DFT results

[HSE06] C in Fd-3m: calculated band gap = 5.34 eV; vs experiment: band gap 5.5 eV (diamond, 300 K)
[HSE06@PBE] 2H-LiNbS2 (10-10), 5.8 Å film (remark: doubtful: the step to a band edge, which was taken from another method's bands, may not hold here): electron affinity = 4.15 eV
[PBE+D3(BJ)] InGaSe2 in R3m, sheet, 1 layer (remark: doubtful): ionization energy = 6.04 eV
[PET-OMat-S (machine-learned potential)] GaSn (100) in I-4m2, 11.1 Å film: surface energy = 0.33 J/m²
[HSE06] Si (111), 15.7 Å film, hydrogen-capped: ionization energy = 5.13 eV
[MS2] TlF, two-dimensional (2D) nanosheet: electron affinity = 2.33 eV
[r2SCAN+D3(BJ)] ordered Hf0.5Zr0.5S2 in C2/m: volume = 22.4 Å³ per atom
[PW91] MoRu3 in P63/mmc: density of states within about 0.4 eV of the Fermi level = 0.947 states/eV per atom
[r2SCAN] Na2PdC2 in P-3m1, (11-20) surface, 8.9 Å film: ionization energy = 3.74 eV
[r2SCAN] ordered Al0.75Ga0.25As0.5Sb0.5 in P3m1: density = 4.337 g/cm³, mean distance to the nearest neighbour = 2.518 Å, lattice constant a = 8.352 Å, lattice constant c = 6.897 Å, mean distance from Ga to its 4 nearest neighbours = 2.568 Å, mean distance from Al to its 4 nearest neighbours = 2.569 Å
[PBEsol] Zr6CN5 in P2/m, neutral N self-interstitial, 24-atom cell, from the pure elements: formation energy = 2.54 eV
[PBEsol] PbSn (11-20) in R-3m, 8.5 Å film: mean distance to the nearest neighbour = 3.220 Å, distance between the film's outermost nuclei = 6.588 Å, shortest distance between two atoms = 3.094 Å